Simulation summary

Compound & Space group & System & Theory & Result \\
\hline
F4 Ni1 & C2/m, No. 12 & - & r²SCAN+U+rVV10 & number of 3d electrons per nickel atom in filled states 8.2; mean energy of the filled nickel 3d states measured from the valence band edge -1.63 eV; number of 2p electrons per fluorine atom in filled states 5.3; mean energy of the filled fluorine 2p states measured from the valence band edge -3.02 eV \\
Ru5Al4Si & P4/mmm & 99Ru Mössbauer spectrum & r2SCAN & mean isomer shift δ with respect to metallic ruthenium -0.39 mm/s \\
Ba1 Pt1 Sn1 Zn2 & I4mm, No. 107 & - & r2SCAN & PDOS(E_F) of barium 5d orbitals per eV per atom of Ba 0.61; PDOS(E_F) of platinum 5d orbitals per eV per atom of Pt 0.21; PDOS(E_F) of zinc 3d orbitals per eV per atom of Zn 0.009; PDOS(E_F) of tin 5s orbitals per eV per atom of Sn 0.035; PDOS(E_F) of tin 5p orbitals per eV per atom of Sn 0.59 \\
double perovskite Sr2MgUO6 & - & - & r2SCAN & DOS effective mass m_d* of the conduction band 43 m0; electron effective density of states (Nc) at 300 K 7.2e+21 per cm³; spacing of the two lowest CBs 0.00 eV; effective mass (holes) 5.9 m0; hole DOS effective mass 12 m0; effective density of states in the valence band at 300 K 9.9e+20 per cm³ \\
B1 Ga2 Rh2 Sr1 & P4/mmm, No. 123 & - & r2SCAN & ε_1 at 633 nm 2.0; imaginary permittivity ε″ at 633 nm 10 \\
Ni8 Rh1 Sc3 & R3m, No. 160 & - & r2SCAN & plasma frequency 2.25 eV; Fermi-surface rms average of v_F 1.81 ×10⁵ m/s; electrical resistivity times electron MFP 20.6 ×10⁻¹⁶ Ω m²; smallest principal plasma frequency 2.07 eV; maximum plasma frequency 2.34 eV; ρλ product along the best axis 18.8 ×10⁻¹⁶ Ω m² \\
Al1 La4 O1 Sn1 & Cmcm, No. 63 & - & r2SCAN & number of 5d electrons per lanthanum atom in filled states 1.9; DOS-weighted average of E − E_F over occupied La 5d states -1.90 eV; number of 4f electrons per lanthanum atom in filled states 0.1; DOS-weighted average of E − E_F over occupied La 4f states -2.02 eV; number of 3p electrons per aluminum atom in filled states 2.2; DOS-weighted average of E − E_F over occupied Al 3p states -1.13 eV \\
Ba3 O1 Pd1 & C2/c, No. 15 & - & r²SCAN+rVV10 & mean atomic volume 35.6 Å3/atom \\
UNiC2 & P4/nmm & - & HSE06 & calculated band gap 0.00 eV \\
Nd1 Se1 Te2 & Cmcm, No. 63 & - & r²SCAN+rVV10 & C_abs/V of a small sphere in water (400–700 nm) 29 μm²/μm³; C_abs/V of a small sphere in water (700–1350 nm) 1.2 μm²/μm³ \\
Ba6Ti2Nb10Si8O51 & P1 & - & r2SCAN & hole effective mass m_h* at 2° to the [01−1] axis 3.8 m0; hole effective mass at 3° from the normal to the bc plane 9.2 m0 \\
ScMg2Pt3 & P4/mmm & - & r2SCAN & elastic stiffness constant C11 166 GPa; elastic stiffness constant C12 148 GPa; elastic stiffness constant C13 93.4 GPa; elastic stiffness constant C33 253 GPa; elastic stiffness constant C44 63.4 GPa; elastic stiffness constant C66 86.2 GPa \\